compound; symmetry; method; unit-cell edge length a [Å]; c lattice constant [Å]
La8GeSe4S3; No. 166; DFT-r2SCAN; 8.528; 21.14